Simulation summary

Compound; Symmetry; System; Theory; Remark; Result
Ga3BP4; R3m; +2% [0001] uniaxial strain; BEEF-vdW; -; "energy relative to the unstrained structure 4.388 meV per atom; axial stress under uniaxial loading (tensile positive) 3.720 GPa"
ScSbO4; Cmmm; under biaxial strain of -3% in the (010) plane, other dimensions fixed; GGA-PBEsol; -; "energy relative to the unstrained structure 42.89 meV per atom; average in-plane stress (tensile positive) -20.48 GPa"
In2Al3As3P2; R3m; +1% biaxial strain parallel to (0001); GGA-PBEsol; -; "energy relative to the unstrained structure 2.187 meV per atom; average in-plane stress (tensile positive) 1.452 GPa"
tetragonal KN3; -; -1% [100] uniaxial strain; MS1; -; "energy relative to the unstrained structure 0.354 meV per atom; axial stress under uniaxial loading (tensile positive) -0.382 GPa"
magnetite (Fe3O4); -; -3% [001] uniaxial strain; SevenNet-0 (machine-learned potential); -; "energy relative to the unstrained structure 2.460 meV per atom; axial stress under uniaxial loading (tensile positive) -2.268 GPa"
HgZn2CdSSe3; Cm; +1.5% biaxial strain in the (001) plane, other dimensions held; BEEF-vdW; -; "energy relative to the unstrained structure 3.417 meV per atom; average in-plane stress (tensile positive) 1.504 GPa"
SnMo2S5Se; Cm; -3% biaxial strain in the (001) plane; rVV10; doubtful; energy relative to the unstrained structure 12.24 meV per atom
Cu2ZnSiS4; Pmn21; -1.5% biaxial strain in the (001) plane; PET-MAD-S 1.6 (machine-learned potential); -; "energy relative to the unstrained structure 4.152 meV per atom; average in-plane stress (tensile positive) -2.514 GPa"
Zn2Sn2As3Sb; C2; -2.4% biaxial strain parallel to (001); r²SCAN; -; "energy relative to the unstrained structure 10.44 meV per atom; average in-plane stress (tensile positive) -2.666 GPa"
AlSiTe3; C2/m; under biaxial strain of +1.5% in the (001) plane, other dimensions fixed; rVV10; -; "energy relative to the unstrained structure 4.646 meV per atom; average in-plane stress (tensile positive) 1.592 GPa"
Mg4SnSe2Te3; R3m; +1% biaxial strain parallel to (0001); GGA-PBEsol; -; "energy relative to the unstrained structure 1.425 meV per atom; average in-plane stress (tensile positive) 0.914 GPa"
BaCu2HfS4 (barium copper hafnium sulfide); I222; +1.2% [100] uniaxial strain; PET-OMat-S (machine-learned potential); -; "energy relative to the unstrained structure 0.668 meV per atom; axial stress under uniaxial loading (tensile positive) 0.708 GPa"
GaBP2; P3m1; -1% [1-100] uniaxial strain; r²SCAN; -; "energy relative to the unstrained structure 1.066 meV per atom; axial stress under uniaxial loading (tensile positive) -2.137 GPa"
Cs2Bi2O5; P1; -0.75% uniaxial strain along [100]; BEEF-vdW; -; "energy relative to the unstrained structure 0.123 meV per atom; axial stress under uniaxial loading (tensile positive) -0.429 GPa"
Pb3SnSeTe3; P4/mmm; +2% biaxial strain parallel to (001); optB88-vdW; -; "energy relative to the unstrained structure 9.244 meV per atom; average in-plane stress (tensile positive) 2.022 GPa"
Sc3AlN4; I4/mmm; +1% biaxial strain in the (001) plane; SevenNet-l3i5 (machine-learned potential); -; "energy relative to the unstrained structure 2.604 meV per atom; average in-plane stress (tensile positive) 3.753 GPa"
CaF2-type NiSi2; -; +1% [110] uniaxial strain; MACE-MPA-0 (machine-learned potential); -; "energy relative to the unstrained structure 0.580 meV per atom; axial stress under uniaxial loading (tensile positive) 1.380 GPa"
SrZrO3 (strontium zirconium oxide); Pnma; +1% biaxial strain parallel to (001); GGA-PBEsol; -; "energy relative to the unstrained structure 2.314 meV per atom; average in-plane stress (tensile positive) 2.689 GPa"
Ba2LaNbO6; I4/m; -1.6% uniaxial strain along [100]; r2SCAN+rVV10; -; "energy relative to the unstrained structure 1.696 meV per atom; axial stress under uniaxial loading (tensile positive) -2.115 GPa"
Al2AsSb; P-4m2; under biaxial strain of +2.4% in the (001) plane, other dimensions fixed; GGA-PBEsol; -; "energy relative to the unstrained structure 12.10 meV per atom; average in-plane stress (tensile positive) 2.998 GPa"
Na2MgZrSe4 (sodium magnesium zirconium selenide); P2/m; +0.5% biaxial strain parallel to (010); MACE-MPA-0 (machine-learned potential); -; "energy relative to the unstrained structure 0.308 meV per atom; average in-plane stress (tensile positive) 0.412 GPa"
SiSn; P63mc; under biaxial strain of +2% in the (0001) plane, other dimensions fixed; PET-OMAD-S (machine-learned potential); -; "energy relative to the unstrained structure 8.871 meV per atom; average in-plane stress (tensile positive) 2.552 GPa"
YVO4 (yttrium vanadium oxide); I41/amd; +4.5% shear deformation between [001] and [100]; r²SCAN; -; "energy relative to the unstrained structure 4.139 meV per atom; shear stress 2.212 GPa"
CdTe (cadmium telluride); -; +0.8% [110] uniaxial strain; LDA; -; "energy relative to the unstrained structure 0.263 meV per atom; axial stress under uniaxial loading (tensile positive) 0.334 GPa"